Computed values

PET-OMat-S (machine-learned potential) predicts that Ir2Pb5 (space group C2/c) has a bulk modulus of 71 GPa. PET-OMat-S (machine-learned potential) predicts that FePd5 (space group R32, no. 155) has a bulk modulus of 127 GPa. r2SCAN gives K2CdGe (space group Cmcm, no. 63) a bulk modulus of 18 GPa. MACE-MPA-0 (machine-learned potential) gives MgGeSbAs (space group Ama2, no. 40) (C2 site ordering, fraction of unlike pairs = 58%) a bulk modulus of 43 GPa. SevenNet-0 (machine-learned potential) gives copper aluminum telluride (space group Pmn2_1, no. 31) a bulk modulus of 48 GPa. SevenNet-0 (machine-learned potential) gives Ti2TaNi (space group Ama2) a bulk modulus of 155 GPa. PET-OMAD-S (machine-learned potential) gives NbCu3 (space group Fm-3m, no. 225) a bulk modulus of 165 GPa. PBEsol predicts that Na2PbHfSe4 (space group P2/m, no. 10) has a bulk modulus of 40 GPa. r2SCAN gives Sc4Ir3 (space group R-3m) a bulk modulus of 137 GPa. r2SCAN gives W3Sn (space group Pm-3n, no. 223) a bulk modulus of 261 GPa. PET-OMat-S (machine-learned potential) gives Pb2CaNAs (space group P4/mmm) a bulk modulus of 54 GPa. PBEsol gives CSi3 (space group P-4m2, no. 115) a bulk modulus of 128 GPa. PET-OMat-S (machine-learned potential) predicts that In4Al3Sb7 (space group R3m, no. 160) (R3m site ordering, fraction of unlike pairs = 29%) has a bulk modulus of 41 GPa. LDA predicts that Fe5Pt4Ni (space group Pmmm) has a bulk modulus of 251 GPa. rVV10 predicts that CdAsI (space group P2_1/m, no. 11) (constrained to the CdSbI lattice) has a bulk modulus of 7 GPa. MACE-MPA-0 (machine-learned potential) gives Ti6NbAl5 (space group P2/m, no. 10) a bulk modulus of 127 GPa. PBEsol gives In5Sn3 (space group P4/mmm, no. 123) a bulk modulus of 49 GPa. PET-OMat-S (machine-learned potential) predicts that PdGe4 (space group P3121) has a bulk modulus of 77 GPa. r2SCAN gives CaTl2As2 (space group P6_3/mmc, no. 194) a bulk modulus of 43 GPa. SevenNet-0 (machine-learned potential) gives Ba4NiBiO8 (space group Cmmm, no. 65) a bulk modulus of 68 GPa. PET-OMAD-S (machine-learned potential) gives Sr2SnP2 (space group Immm, no. 71) a bulk modulus of 53 GPa. PBEsol predicts that Fe3As (space group Pm-3n) has a bulk modulus of 184 GPa. rigid-ion Morse (force field) predicts that ordered Si0.5Ge0.5O2 (space group Cmmm, no. 65) has a bulk modulus of 295 GPa. SevenNet-0 (machine-learned potential) predicts that TiHfMn4 (space group P-3m1) has a bulk modulus of 183 GPa. r2SCAN predicts that Sc5Cu4Al (space group P4/mmm, no. 123) has a bulk modulus of 92 GPa. PBEsol gives WMoIrRh (space group Pmmm, no. 47) a bulk modulus of 332 GPa. r2SCAN gives SrSi4O9 (space group P-6c2) a bulk modulus of 146 GPa. SevenNet-0 (machine-learned potential) predicts that Mo4Ir2PtAg (space group Pmm2, no. 25) has a bulk modulus of 280 GPa. PBEsol gives tristrontium aluminate (space group R-3c, no. 167) a bulk modulus of 74 GPa. MACE-MPA-0 (machine-learned potential) predicts that YMn2Ga2 (space group I4/mmm, no. 139) (remark: not the ground state) has a bulk modulus of 81 GPa. When Ga2O3 (β, C2/m) is measured, the bulk modulus is 185 GPa (single crystal). HSE06 gives gallia (space group P6_3/mmc, no. 194) a bulk modulus of 217 GPa. PBEsol gives Ta2Re4Mo (space group C2/m, no. 12) a bulk modulus of 318 GPa.